Computed values

P vacancy near the interface between Al₂O₃ and In-terminated InP(001), 8.0 Å into the InP from interface 1, the upper cation-terminated (001) face of InP against Al2O3, at a site bonded to 4 In, Fermi level at the VBM of InP, against black P by HSE (remark: one site in one model; not checked against measurements) -> defect formation energy E_f for q = +1 1.92 eV, defect formation energy E_f for q = 0 3.03 eV, defect formation energy E_f for q = -1 4.02 eV
H adatom on I-precovered, Al-terminated Al₃Ta(110) (5.7 I/nm²), supercell area of 1.4 nm² by RPBE//rev-vdW-DF2 (remark: the same calculation in rev-vdW-DF2 missed its lab check on clean surfaces) -> formation energy relative to H₂(g) -0.31 eV, adsorption energy difference from the bare surface (positive if weaker) -0.46 eV
CH3CHCH3 adsorbed on Si/Ti-terminated Ti5Si3(0001) by r2SCAN+rVV10//rev-vdW-DF2 (remark: the same calculation in rev-vdW-DF2 missed its lab check; run without spin, with rev-vdW-DF2's change with spin added; the program warned about an electronic state) -> reaction energy of formation from gaseous CH₄ and gaseous H₂ 0.54 eV
an O vacancy near the interface of amorphous Al2O3 on monolayer WSe2, 5.5 Å into the amorphous Al2O3 from interface 2, at a site bonded to 3 Al, Fermi level at the VBM of monolayer WSe2, against O2 molecules by HSE06+D3(BJ) (remark: one site in one model; includes a wider rearrangement of the stack; an unsure charge correction; a lower structure may be missing; not checked against measurements) -> defect formation energy E_f for q = +2 3.30 eV